Relaxed structures from a DFT study of a Ge vacancy near the interface of HfO2 on Ge(001)

They can include metastable forms and reference structures, such as a clean host or a free molecule. Learned potentials proposed many of the starting structures, and made any amorphous part.

A periodic cell (Ge87H4Hf37O86, charge -1, net moment 1 μB), relaxed in r2SCAN:
214
Lattice="11.3521 0 0 0 11.3521 0 -0.0988 -0.4446 27.7928" pbc="T T T"
Ge 11.073 8.779 0.447
Ge 0.375 2.443 0.465
Ge 8.144 5.501 0.536
Ge 5.853 7.941 0.499
Ge 2.673 0.032 0.613
Ge 3.293 4.984 0.647
Ge 5.112 3.219 0.663
Ge 8.762 11.319 0.681
Ge 9.812 7.016 1.677
Ge 7.073 9.785 1.712
Ge 4.204 1.364 1.949
Ge 4.188 6.884 1.937
Ge 1.461 4.077 1.954
Ge 1.301 9.883 1.969
Ge 10.092 1.405 2.059
Ge 6.925 4.082 2.055
Ge 11.282 5.596 3.161
Ge 8.473 8.408 3.246
Ge 5.665 11.213 3.212
Ge 2.763 8.394 3.276
Ge 8.493 2.736 3.365
Ge 2.774 2.663 3.459
Ge 5.621 5.593 3.464
Ge 0.003 11.253 3.504
Ge 7.072 1.251 4.712
Ge 9.904 4.221 4.719
Ge 1.342 6.957 4.683
Ge 4.228 9.829 4.685
Ge 4.196 4.131 4.811
Ge 7.069 7.048 4.771
Ge 9.861 9.794 4.76
Ge 1.406 1.301 4.912
Ge 5.664 2.705 6.147
Ge 11.301 8.372 6.142
Ge 11.298 2.78 6.194
Ge 2.755 5.562 6.16
Ge 8.489 5.622 6.168
Ge 5.631 8.447 6.17
Ge 2.862 11.217 6.22
Ge 8.465 11.226 6.172
Ge 4.274 1.322 7.619
Ge 9.874 1.326 7.581
Ge 1.37 4.171 7.633
Ge 7.062 4.167 7.556
Ge 4.176 7.006 7.554
Ge 9.892 7.006 7.626
Ge 1.387 9.781 7.561
Ge 7.061 9.848 7.615
Ge -0.025 -0.125 8.957
Ge 5.685 -0.079 9.039
Ge 2.824 2.738 9.027
Ge 8.482 2.777 8.998
Ge 5.608 5.591 8.963
Ge 11.301 5.587 9.038
Ge 2.765 8.38 9.019
Ge 8.487 8.449 9.053
Ge 1.394 1.257 10.388
Ge 7.114 1.363 10.44
Ge 7 7.025 10.398
Ge 4.22 9.829 10.356
Ge 4.213 4.212 10.451
Ge 9.909 4.155 10.453
Ge 1.327 6.992 10.485
Ge 9.965 9.857 10.486
Ge 0.028 2.68 11.816
Ge 5.631 2.754 11.825
Ge 8.447 5.65 11.793
Ge 5.546 8.43 11.84
Ge 2.78 11.144 11.818
Ge 8.615 0.009 11.869
Ge 2.772 5.632 11.912
Ge 0.022 8.457 12.012
Ge 4.141 1.316 13.131
Ge 7.024 10.006 13.07
Ge 7.103 4.159 13.187
Ge 1.318 4.155 13.279
Ge 9.845 7.01 13.341
Ge 3.829 7.354 13.35
Ge 10.1 1.305 13.411
Ge 1.745 9.584 13.484
Ge 5.605 5.835 14.319
Ge 5.617 0.003 14.511
Ge 10.785 5.093 14.497
Ge 8.133 8.416 14.506
Ge 2.671 2.57 14.61
Ge 9.063 3.299 14.585
O 6.728 7.255 14.695
Ge 0.477 0.016 15.039
O 4.691 10.17 15.359
H 6.481 0.886 15.464
O 1.612 1.376 15.603
O 3.852 3.149 15.714
H 11.222 5.327 15.93
O 5.764 5.311 16.014
O 3.002 5.668 16.226
O 7.968 8.843 16.233
O 8.712 3.029 16.294
O 2.811 8.448 16.288
O 10.927 10.87 16.444
O 8.459 5.948 16.654
Hf 6.612 7.146 16.847
O 0.193 7.935 16.863
O 4.905 7.961 17.241
Hf 4.073 4.427 17.326
Hf 4.102 9.821 17.268
O 4.319 0.693 17.388
O 5.847 3.051 17.447
Hf 1.912 6.904 17.377
O 2.112 10.587 17.369
O 8.168 0.513 17.545
Hf 7.54 4.194 17.493
Hf 6.232 1.136 17.949
Hf 2.421 1.19 17.891
O 2.337 3.238 17.881
O 0.306 5.64 17.881
Hf 0.339 9.656 18.037
Hf 9.889 6.713 18.108
Hf 8.192 9.865 18.146
O 6.119 10.313 18.078
O 5.94 5.594 18.369
O 7.612 7.749 18.527
O 9.883 8.688 18.525
Hf 9.745 1.55 18.607
O 0.475 1.237 18.663
O 2.891 5.584 18.778
O 10.506 3.528 18.91
O 8.05 2.738 18.985
O 8.424 5.272 18.965
O 1.761 8.211 18.951
Hf 1.037 4.188 19.125
O 9.807 10.949 19.207
O 3.911 9.836 19.426
O 5.754 0.966 19.849
O 2.876 1.078 19.877
O 4.284 3.704 19.91
Hf 6.848 6.466 19.924
O 0.867 10.31 19.927
O 10.26 6.404 20.075
O 7.604 10.128 20.11
Hf 9.158 4.038 20.456
O 5.954 8.164 20.524
Hf 5.593 10.232 20.461
O 10.043 1.725 20.726
Hf 2.423 9.097 20.676
Hf 0.906 0.859 20.777
O 1.247 2.893 20.756
Hf 3.44 5.418 20.766
Hf 4.451 2.069 20.948
O 1.322 5.409 20.853
Hf 9.292 10.334 21.142
O 7.922 5.47 21.322
O 3.365 7.334 21.303
O 5.412 5.769 21.444
O 10.517 4.392 21.9
Hf 10.932 6.672 21.909
O 9.408 8.513 21.934
O 0.831 8.317 22.037
O 4.161 9.565 21.977
O 8.114 3.083 22.056
O 1.966 10.85 22.058
O 10.852 -0.196 22.235
O 5.388 0.311 22.248
O 8.277 0.19 22.425
Hf 5.142 7.747 22.38
O 3.188 1.762 22.502
Hf 1.054 3.959 22.517
O 3.086 4.418 22.506
O 5.366 3.136 22.587
Hf 6.794 4.533 22.724
Hf 9.575 1.832 22.779
O 6.742 9.177 22.834
O 0.302 2.072 23.218
Hf 3.596 -0.127 23.301
O 9.553 6.431 23.444
O 6.732 6.675 23.389
Hf 0.602 9.816 23.381
O 0.806 5.818 23.457
Hf 8.346 8.151 23.739
Hf 6.7 -0.272 23.807
Hf 3.817 3.225 23.986
O 4.559 7.475 24.317
O 2.43 9.752 24.253
O 9.498 3.364 24.422
O 10.331 9.028 24.422
O 1.795 3.676 24.584
O 9.411 0.935 24.658
O 7.303 4.564 24.698
O 4.943 10.43 24.658
O 6.809 1.534 24.823
O 3.015 1.381 24.916
O 4.753 4.721 24.929
O 7.995 9.892 24.945
O 0.336 -0.181 25.052
Hf 1.04 1.73 25.122
Hf 9.291 5.343 25.097
Hf 6.009 6.266 25.297
Hf 1.432 5.703 25.405
O 8.079 6.981 25.52
Hf 3.627 8.822 25.581
Hf 9.777 10.569 25.605
Hf 8.336 2.32 25.721
O 2.172 7.477 25.8
O 10.977 5.677 26.103
O 11.12 2.386 26.619
O 5.217 7.798 26.653
O 2.499 4.815 26.895
H 0.29 7.969 26.923
O 8.549 0.55 27.018
O 8.587 4.082 26.955
H 5.501 2.374 27.051
O 3.351 9.941 27.235
O 1.511 0.825 27.605
O 6.654 6.019 27.625
O 9.879 9.731 27.603

A periodic cell (Ge87H4Hf37O86), relaxed in r2SCAN:
214
Lattice="11.3521 0 0 0 11.3521 0 -0.0988 -0.4446 27.7928" pbc="T T T"
Ge 0.408 2.44 0.456
Ge 5.866 7.924 0.528
Ge 11.049 8.804 0.482
Ge 3.308 4.993 0.593
Ge 8.158 5.499 0.557
Ge 2.67 0.019 0.656
Ge 8.738 0.015 0.684
Ge 5.113 3.217 0.68
Ge 9.788 7.037 1.715
Ge 7.063 9.801 1.727
Ge 1.461 4.107 1.922
Ge 4.172 6.878 1.942
Ge 4.193 1.372 1.976
Ge 1.283 9.888 2.007
Ge 10.087 1.434 2.061
Ge 6.918 4.088 2.077
Ge 11.269 5.6 3.174
Ge 5.644 11.214 3.243
Ge 2.748 8.391 3.303
Ge 8.443 8.424 3.282
Ge 8.479 2.742 3.393
Ge 2.754 2.693 3.463
Ge 5.599 5.594 3.487
Ge 11.325 11.27 3.526
Ge 7.05 1.254 4.741
Ge 9.882 4.233 4.749
Ge 1.323 6.955 4.706
Ge 4.198 9.841 4.724
Ge 4.17 4.138 4.845
Ge 7.032 7.058 4.805
Ge 9.833 9.805 4.793
Ge 1.379 1.33 4.927
Ge 5.625 2.696 6.181
Ge 11.267 2.79 6.232
Ge 2.73 5.574 6.197
Ge 8.453 5.626 6.202
Ge 5.586 8.448 6.216
Ge 11.276 8.372 6.16
Ge 8.425 11.225 6.211
Ge 2.818 11.236 6.255
Ge 9.836 1.326 7.613
Ge 7.008 4.167 7.588
Ge 4.129 7.014 7.616
Ge 1.343 9.783 7.591
Ge 4.239 1.323 7.68
Ge 1.339 4.189 7.672
Ge 9.863 7.015 7.654
Ge 7.014 9.851 7.662
Ge 11.277 -0.134 8.988
Ge 8.42 2.761 9.017
Ge 5.58 5.605 9.01
Ge 5.613 -0.117 9.115
Ge 2.788 2.768 9.074
Ge 11.26 5.596 9.082
Ge 2.722 8.413 9.077
Ge 8.44 8.437 9.075
Ge 1.358 1.255 10.398
Ge 6.924 7.08 10.445
Ge 7.059 1.347 10.482
Ge 9.838 4.146 10.463
Ge 4.176 4.241 10.526
Ge 1.262 7.038 10.544
Ge 4.191 9.772 10.495
Ge 9.878 9.867 10.516
Ge 11.25 2.602 11.785
Ge 8.367 5.64 11.774
Ge 2.749 -0.148 11.854
Ge 8.51 -0.034 11.938
Ge 5.602 2.754 11.863
Ge 2.602 5.569 11.957
Ge 5.34 8.215 12.008
Ge 11.223 8.45 12.048
Ge 6.876 9.898 13.027
Ge 4.134 1.334 13.21
Ge 1.174 4.048 13.235
Ge 7.07 4.149 13.228
Ge 9.723 6.971 13.368
Ge 10.026 1.278 13.45
Ge 1.539 9.713 13.466
O 2.82 8.534 13.83
Ge 3.342 6.819 13.945
Ge 5.54 5.69 14.403
Ge 5.583 -0.068 14.541
Ge 9.009 3.26 14.54
Ge 10.702 5.048 14.476
Ge 7.953 8.339 14.513
Ge 2.655 2.651 14.625
O 6.555 7.182 14.821
Ge 0.426 0.153 15.056
H 6.477 0.797 15.496
O 2.651 6.315 15.509
O 4.616 10.205 15.505
O 1.672 1.446 15.671
O 3.721 3.485 15.728
H 11.13 5.292 15.911
O 5.632 5.313 16.194
O 7.749 8.808 16.242
O 8.697 3.013 16.287
O 0.954 8.483 16.506
O 10.98 -0.182 16.597
O 8.323 5.943 16.692
Hf 6.432 7.163 16.947
O 4.59 7.946 17.232
Hf 2.005 7.06 17.271
Hf 4.278 9.943 17.437
O 2.305 10.615 17.421
O 8.301 0.422 17.518
O 4.42 0.837 17.522
O 5.924 3.016 17.477
Hf 4.257 4.223 17.534
Hf 7.6 4.184 17.473
O 0.35 5.919 17.837
O 10.034 8.615 17.848
Hf 2.466 1.224 17.861
O 2.316 3.277 17.885
Hf 6.417 1.115 18.038
Hf 0.471 9.792 17.992
O 6.223 10.338 17.965
Hf 9.768 6.669 18.135
Hf 8.29 9.777 18.07
Hf 9.864 1.42 18.515
O 3.063 5.627 18.547
O 5.963 5.619 18.503
O 7.688 7.709 18.569
O 0.554 1.161 18.703
O 10.515 3.491 18.797
O 8.068 2.584 18.93
O 1.909 8.274 18.918
Hf 0.984 4.252 19.034
O 8.489 5.166 19.029
O 9.926 10.753 19.169
O 4.091 9.9 19.597
O 4.344 3.653 19.714
O 5.871 0.894 19.928
O 2.917 1.098 19.875
Hf 6.943 6.431 20.029
O 10.205 6.78 20.046
O 7.678 10.08 20.047
O 0.98 10.333 19.95
Hf 9.115 3.81 20.468
O 1.238 2.939 20.637
Hf 3.501 5.438 20.611
O 6.038 8.117 20.603
O 10.027 1.676 20.668
O 1.403 5.461 20.677
Hf 2.492 9.11 20.698
Hf 5.739 10.199 20.72
Hf 1.011 0.881 20.808
Hf 4.491 2.034 20.873
Hf 9.328 10.337 21.147
O 3.414 7.301 21.263
O 7.944 5.305 21.369
O 5.435 5.715 21.455
O 10.564 4.51 21.667
Hf 10.902 6.754 21.889
O 0.868 8.345 22.05
O 9.425 8.54 21.979
O 8.159 2.984 22.144
O 4.172 9.493 22.11
O 2.011 10.848 22.101
O 10.877 -0.181 22.243
O 5.413 0.285 22.319
O 3.119 4.361 22.303
O 8.271 0.14 22.41
O 3.221 1.734 22.434
Hf 1.078 4.018 22.396
Hf 5.14 7.677 22.425
O 5.403 3.077 22.46
Hf 9.623 1.741 22.805
Hf 6.776 4.478 22.801
O 6.742 9.204 22.816
O 0.343 2.116 23.112
Hf 3.62 -0.13 23.359
O 0.844 5.835 23.364
O 9.588 6.447 23.45
O 6.791 6.658 23.398
Hf 0.635 9.832 23.416
Hf 8.36 8.161 23.763
Hf 6.732 -0.249 23.899
Hf 3.837 3.214 23.856
O 2.434 9.802 24.338
O 9.607 3.351 24.424
O 4.613 7.466 24.361
O 1.856 3.713 24.451
O 10.355 9.056 24.451
O 9.303 0.923 24.644
O 4.927 4.726 24.599
O 4.98 10.434 24.721
O 6.744 1.593 24.819
O 7.404 4.485 24.763
O 3.043 1.417 24.869
O 0.302 -0.084 25.006
O 8.001 9.868 24.982
Hf 1.068 1.796 25.073
Hf 9.366 5.332 25.107
Hf 1.502 5.717 25.34
Hf 6.075 6.267 25.329
O 8.112 6.962 25.521
Hf 3.665 8.833 25.633
Hf 9.783 10.598 25.636
Hf 8.294 2.403 25.689
O 2.199 7.487 25.757
O 11.067 5.664 26.065
O 11.23 2.436 26.59
O 5.242 7.779 26.668
O 2.667 4.811 26.757
O 8.543 0.596 27.001
O 8.662 4.092 26.979
H 0.239 7.97 26.951
H 5.51 2.382 27.065
O 3.359 9.911 27.284
O 1.51 0.784 27.606
O 6.661 5.995 27.602
O 9.87 9.771 27.609

A periodic cell (Ge87H4Hf37O86), relaxed in r2SCAN:
214
Lattice="11.3521 0 0 0 11.3521 0 -0.0988 -0.4446 27.7928" pbc="T T T"
Ge 11.07 8.815 0.433
Ge 0.362 2.475 0.478
Ge 8.173 5.533 0.532
Ge 5.869 7.958 0.508
Ge 2.67 0.073 0.605
Ge 8.758 0 0.661
Ge 5.115 3.245 0.661
Ge 3.307 5.017 0.655
Ge 9.818 7.049 1.68
Ge 7.076 9.812 1.712
Ge 4.204 1.392 1.948
Ge 1.459 4.11 1.948
Ge 4.2 6.904 1.948
Ge 6.932 4.113 2.042
Ge 1.295 9.915 1.957
Ge 10.084 1.417 2.062
Ge 11.277 5.619 3.162
Ge 8.468 8.429 3.249
Ge 5.656 11.229 3.212
Ge 2.756 8.416 3.266
Ge 8.484 2.755 3.358
Ge 2.766 2.685 3.455
Ge 5.622 5.603 3.469
Ge -0.008 11.264 3.505
Ge 7.066 1.266 4.709
Ge 9.895 4.233 4.716
Ge 1.337 6.974 4.681
Ge 4.216 9.842 4.683
Ge 4.191 4.142 4.814
Ge 7.062 7.061 4.771
Ge 9.853 9.805 4.766
Ge 1.395 1.317 4.906
Ge 5.651 2.706 6.148
Ge 11.291 8.379 6.144
Ge 11.281 2.783 6.191
Ge 2.743 5.573 6.158
Ge 8.472 5.625 6.164
Ge 5.61 8.449 6.167
Ge 2.838 11.218 6.214
Ge 8.452 11.235 6.172
Ge 4.257 1.313 7.609
Ge 9.863 1.326 7.587
Ge 1.356 4.17 7.625
Ge 7.05 4.164 7.559
Ge 4.156 7.011 7.56
Ge 9.875 7.004 7.617
Ge 1.366 9.787 7.57
Ge 7.041 9.849 7.605
Ge 5.66 -0.091 9.032
Ge 11.301 -0.131 8.971
Ge 2.796 2.716 9.008
Ge 8.464 2.765 9
Ge 5.581 5.579 8.953
Ge 11.273 5.575 9.023
Ge 2.738 8.381 9.026
Ge 8.465 8.446 9.032
Ge 1.381 1.246 10.4
Ge 7.086 1.344 10.434
Ge 4.189 4.174 10.425
Ge 6.982 7.015 10.371
Ge 4.185 9.833 10.369
Ge 9.895 4.141 10.455
Ge 1.276 6.993 10.474
Ge 9.915 9.847 10.485
Ge 2.782 -0.182 11.842
Ge 0.002 2.654 11.822
Ge 5.619 2.74 11.807
Ge 2.674 5.531 11.834
Ge 8.42 5.636 11.759
Ge 5.575 8.448 11.8
Ge 8.565 -0.009 11.874
Ge 11.274 8.413 11.994
Ge 6.999 9.972 13.111
Ge 4.168 1.321 13.175
Ge 7.095 4.141 13.159
Ge 3.918 7.151 13.157
Ge 1.285 4.128 13.311
Ge 9.779 6.962 13.349
Ge 10.068 1.264 13.407
Ge 1.604 9.605 13.428
O 2.71 8.255 13.875
Ge 5.621 5.714 14.367
Ge 9.013 3.244 14.511
Ge 10.726 5.047 14.503
Ge 8.043 8.326 14.531
Ge 5.578 -0.057 14.569
Ge 2.644 2.539 14.645
O 6.595 7.227 14.765
Ge 0.386 -0.01 14.96
O 4.595 10.173 15.446
H 6.478 0.811 15.499
O 1.542 1.33 15.522
H 11.142 5.327 15.937
O 3.561 2.835 16.101
O 5.769 5.227 16.088
O 8.576 3.015 16.21
O 7.825 8.806 16.232
O 3.093 5.618 16.305
O 1.084 8.382 16.471
O 10.96 10.935 16.46
O 8.342 5.945 16.668
Hf 6.437 7.174 16.923
O 4.633 7.969 17.195
Hf 7.456 4.182 17.401
Hf 2.037 6.944 17.373
Hf 4.284 9.962 17.448
O 2.314 10.672 17.39
O 8.32 0.431 17.514
O 4.466 0.742 17.507
O 5.789 3.046 17.53
Hf 4.029 4.375 17.532
Hf 2.539 1.345 17.661
O 0.293 5.908 17.866
O 10.076 8.516 17.941
Hf 0.534 9.718 17.934
Hf 6.419 1.149 18.03
O 6.262 10.322 17.95
O 2.191 3.342 18.063
Hf 8.331 9.78 18.081
Hf 9.7 6.59 18.186
O 5.813 5.692 18.421
O 0.566 1.191 18.595
Hf 9.861 1.425 18.556
O 7.664 7.691 18.562
O 8.001 2.595 18.872
O 10.444 3.514 18.881
O 2.842 5.605 18.884
O 1.93 8.246 18.934
O 8.295 5.141 18.986
O 9.972 10.727 19.099
Hf 0.893 4.324 19.202
O 4.11 9.905 19.578
O 2.967 1.161 19.758
O 5.874 0.91 19.915
O 4.32 3.732 19.885
O 1.019 10.321 19.881
Hf 6.822 6.411 19.989
O 7.717 10.112 20.042
O 10.143 6.416 20.141
Hf 8.976 3.813 20.44
O 9.873 1.538 20.609
O 6.014 8.133 20.571
Hf 1.159 0.871 20.658
O 1.232 2.942 20.735
Hf 2.534 9.128 20.693
Hf 5.78 10.231 20.701
Hf 3.421 5.413 20.823
Hf 4.503 2.056 20.894
O 1.184 5.486 20.946
Hf 9.376 10.499 21.115
O 7.868 5.322 21.341
O 3.377 7.326 21.342
O 5.381 5.748 21.495
O 10.398 3.935 21.869
Hf 10.985 6.807 21.895
O 9.495 8.654 21.905
O 2.062 10.849 22.026
O 7.996 2.962 22.108
O 0.894 8.374 22.055
O 4.207 9.542 22.084
O 10.951 -0.093 22.232
O 5.424 0.346 22.302
O 8.295 0.214 22.434
O 3.191 1.762 22.426
Hf 5.15 7.734 22.417
O 5.329 3.127 22.535
O 3.006 4.414 22.507
Hf 0.977 3.931 22.558
O 6.757 9.276 22.739
Hf 9.663 1.903 22.775
Hf 6.752 4.492 22.802
Hf 3.637 -0.094 23.334
O 0.358 2.083 23.343
O 9.547 6.492 23.343
O 6.786 6.728 23.369
Hf 0.629 9.905 23.383
O 0.643 5.752 23.485
Hf 8.374 8.23 23.66
Hf 6.756 -0.174 23.864
Hf 3.819 3.239 23.945
O 4.613 7.504 24.35
O 2.443 9.839 24.292
O 9.553 3.423 24.415
O 10.353 9.091 24.394
O 9.38 0.982 24.628
O 1.831 3.71 24.63
O 7.392 4.602 24.744
O 4.89 4.751 24.725
O 4.994 10.459 24.687
O 3.084 1.416 24.891
O 6.795 1.629 24.856
O 7.999 9.908 24.928
Hf 9.363 5.417 25.036
O 0.337 -0.131 25.081
Hf 1.103 1.753 25.209
Hf 6.093 6.321 25.301
Hf 1.436 5.725 25.418
O 8.136 7.042 25.47
Hf 3.654 8.861 25.585
Hf 9.777 10.622 25.594
Hf 8.366 2.41 25.711
O 2.183 7.509 25.712
O 10.992 5.732 26.142
O 11.103 2.422 26.632
O 5.229 7.821 26.665
O 2.578 4.901 26.878
H 0.288 8.009 26.91
O 8.557 0.586 26.997
H 5.484 2.406 27.041
O 8.645 4.119 26.968
O 3.341 9.958 27.24
O 1.537 0.895 27.576
O 6.694 6.058 27.598
O 9.875 9.764 27.583

A periodic cell (Ge87H4Hf37O86, charge +2), relaxed in r2SCAN:
214
Lattice="11.3521 0 0 0 11.3521 0 -0.0988 -0.4446 27.7928" pbc="T T T"
Ge 11.073 8.857 0.425
Ge 0.368 2.503 0.482
Ge 8.194 5.562 0.548
Ge 5.885 7.981 0.523
Ge 2.679 0.102 0.602
Ge 8.746 0.045 0.667
Ge 5.144 3.275 0.67
Ge 3.34 5.045 0.653
Ge 9.834 7.088 1.675
Ge 7.085 9.84 1.713
Ge 4.216 1.421 1.938
Ge 1.475 4.148 1.93
Ge 4.214 6.935 1.956
Ge 1.302 9.95 1.951
Ge 10.09 1.451 2.061
Ge 6.952 4.145 2.054
Ge 11.295 5.654 3.147
Ge 8.484 8.463 3.242
Ge 5.661 11.254 3.2
Ge 2.772 8.458 3.255
Ge 2.78 2.722 3.437
Ge 8.503 2.79 3.362
Ge 0.002 -0.053 3.495
Ge 5.64 5.636 3.47
Ge 7.074 1.29 4.685
Ge 9.917 4.272 4.71
Ge 1.357 7.013 4.657
Ge 4.23 9.88 4.685
Ge 4.207 4.171 4.8
Ge 7.083 7.094 4.763
Ge 9.865 9.84 4.753
Ge 1.408 1.357 4.888
Ge 8.458 -0.084 6.148
Ge 5.667 2.728 6.119
Ge 2.763 5.615 6.125
Ge 11.313 8.416 6.112
Ge 2.848 -0.086 6.203
Ge 11.301 2.821 6.178
Ge 8.491 5.661 6.155
Ge 5.632 8.479 6.156
Ge 7.068 4.174 7.524
Ge 4.181 7.032 7.537
Ge 1.375 9.826 7.542
Ge 4.272 1.363 7.598
Ge 9.864 1.36 7.554
Ge 1.38 4.226 7.593
Ge 9.909 7.046 7.588
Ge 7.064 9.882 7.59
Ge 11.296 -0.095 8.932
Ge 5.601 5.575 8.915
Ge 5.67 -0.061 9.005
Ge 2.824 2.801 8.984
Ge 8.483 2.798 8.981
Ge 11.293 5.613 8.997
Ge 2.757 8.415 8.979
Ge 8.514 8.487 9.003
Ge 1.356 1.344 10.302
Ge 7.054 6.986 10.276
Ge 4.19 9.857 10.329
Ge 7.093 1.371 10.401
Ge 9.918 4.184 10.427
Ge 1.308 7.038 10.432
Ge 4.221 4.228 10.46
Ge 9.942 9.893 10.488
Ge 5.637 8.406 11.648
Ge 2.758 -0.067 11.7
Ge 8.467 5.67 11.748
Ge 0.018 2.716 11.793
Ge 5.651 2.745 11.815
Ge 8.554 0.029 11.862
Ge 2.663 5.61 11.862
Ge -0.034 8.422 11.979
Ge 7.035 9.865 13.008
Ge 4.13 1.332 13.138
Ge 7.173 4.128 13.133
Ge 4.119 7.126 13.124
Ge 1.302 4.165 13.32
Ge 1.525 9.874 13.319
Ge 10.038 1.356 13.362
Ge 9.84 6.98 13.363
O 3.166 8.813 13.797
Ge 5.243 10.863 14.261
Ge 5.734 5.671 14.367
Ge 8.098 8.321 14.536
Ge 9.048 3.295 14.56
Ge 10.77 5.082 14.56
Ge 2.658 2.575 14.656
O 6.683 7.186 14.753
O 3.94 9.593 14.768
Ge 0.313 0.138 14.903
O 1.513 1.393 15.509
H 5.665 11.066 15.71
H 11.21 5.389 15.982
O 3.567 2.839 16.121
O 5.797 5.201 16.083
O 8.586 3.001 16.238
O 7.838 8.817 16.22
O 3.124 5.696 16.377
O 10.881 11.009 16.376
O 1.027 8.394 16.634
O 8.377 5.916 16.698
Hf 6.482 7.162 16.913
O 4.784 8.127 17.037
O 2.279 10.684 17.345
Hf 7.447 4.154 17.437
O 8.239 0.437 17.523
O 4.427 0.615 17.498
Hf 2.065 6.962 17.478
Hf 2.535 1.349 17.644
O 5.76 3.013 17.558
Hf 4.024 4.374 17.584
Hf 4.137 9.846 17.87
Hf 0.425 9.879 17.873
O 0.306 5.955 17.979
O 10.047 8.54 17.971
O 6.208 10.291 18.002
Hf 6.355 1.097 18.092
O 2.162 3.341 18.063
Hf 8.278 9.777 18.091
Hf 9.691 6.606 18.237
O 5.774 5.711 18.421
O 0.543 1.096 18.559
Hf 9.797 1.45 18.556
O 7.649 7.685 18.573
O 2.644 8.386 18.816
O 7.98 2.605 18.89
O 10.428 3.503 18.888
O 2.809 5.587 18.937
O 8.266 5.143 19.018
O 9.948 10.754 19.059
Hf 0.876 4.298 19.243
O 2.942 1.162 19.722
O 4.185 10.1 19.837
O 1.019 10.173 19.849
O 4.291 3.717 19.874
O 5.907 0.917 19.993
Hf 6.794 6.409 20.014
O 7.741 10.082 20.06
O 10.113 6.423 20.194
Hf 8.949 3.814 20.479
Hf 1.147 0.81 20.61
O 9.827 1.523 20.598
O 5.997 8.134 20.614
O 1.193 2.874 20.755
Hf 2.589 9.099 20.791
Hf 4.486 2.046 20.91
Hf 3.417 5.389 20.864
Hf 5.912 10.246 20.914
O 1.17 5.461 20.975
Hf 9.4 10.497 21.117
O 7.834 5.312 21.373
O 3.355 7.296 21.418
O 5.367 5.736 21.517
O 10.39 3.907 21.878
Hf 10.986 6.805 21.936
O 9.515 8.667 21.936
O 2.075 10.84 22.011
O 7.99 2.953 22.149
O 0.912 8.372 22.086
O 10.975 -0.068 22.212
O 4.194 9.498 22.212
O 8.271 0.164 22.418
O 5.44 0.351 22.398
O 3.199 1.74 22.448
O 5.326 3.12 22.502
O 2.993 4.364 22.509
Hf 5.148 7.701 22.475
Hf 0.968 3.898 22.59
Hf 9.661 1.897 22.788
O 6.752 9.282 22.766
Hf 6.73 4.481 22.852
Hf 3.638 -0.1 23.386
O 0.331 2.091 23.41
O 9.553 6.5 23.37
O 6.799 6.721 23.404
Hf 0.619 9.923 23.409
O 0.63 5.72 23.511
Hf 8.386 8.235 23.692
Hf 6.775 -0.132 23.966
Hf 3.841 3.21 23.956
O 2.415 9.872 24.342
O 9.565 3.421 24.432
O 4.614 7.478 24.396
O 10.342 9.118 24.413
O 9.231 0.974 24.608
O 1.865 3.701 24.649
O 4.959 4.743 24.637
O 5.006 10.46 24.739
O 7.421 4.569 24.8
O 3.111 1.409 24.918
O 6.694 1.692 24.886
O 7.979 9.885 24.977
O 0.285 -0.087 25.076
Hf 9.399 5.414 25.067
Hf 1.126 1.764 25.256
Hf 6.116 6.318 25.34
Hf 1.459 5.728 25.435
O 8.153 7.031 25.492
Hf 3.658 8.863 25.612
Hf 9.748 10.658 25.614
Hf 8.299 2.482 25.701
O 2.174 7.522 25.712
O 11.023 5.732 26.176
O 11.116 2.455 26.639
O 5.239 7.832 26.681
O 2.67 4.928 26.852
H 0.278 8.055 26.893
O 8.529 0.623 26.999
H 5.513 2.449 27.046
O 8.676 4.139 26.995
O 3.345 9.958 27.26
O 1.543 0.92 27.562
O 6.702 6.071 27.611
O 9.871 9.809 27.594
